{"compound": "Sr₂MgAlN₃", "space_group": "P-1", "method": "DFT (r2SCAN)", "V/N [Å^3/atom]": 15.1}
{"compound": "NbMoMnB₂", "space_group": "P4/mbm", "system": "(310) surface plane", "method": "DFT (r2SCAN)", "surface energy [J/m^2]": 3.04}
{"compound": "Cr₂ZnGe", "space_group": "P6₃/mmc", "method": "DFT (r2SCAN)", "V/N [Å^3/atom]": 15.7}
{"compound": "P₄S₁₀", "space_group": "R3", "method": "r2SCAN+rVV10", "computed band gap [eV]": 2.88}
{"compound": "Li₂CaNiO₃", "space_group": "R3m", "method": "DFT (r2SCAN)", "D_calc [g/cm³]": 3.90, "ΔE vs. competing phases [meV per atom]": 60, "atomization energy per atom [eV atom⁻¹]": 4.69}
{"compound": "SnGe", "space_group": "P6₃mc", "method": "DFT (r2SCAN)", "D_calc [g/cm³]": 5.53, "atomization energy per atom [eV atom⁻¹]": 3.52, "Fermi-level density of states [per eV per atom]": 0.01}
{"compound": "MgZnTe₂", "space_group": "I-42d", "system": "(100) surface plane", "method": "DFT (r2SCAN)", "surface energy [J/m^2]": 0.45}
{"compound": "Mg2TaO4", "space_group": "P1", "method": "DFT (r2SCAN)", "V/N [Å^3/atom]": 11.3}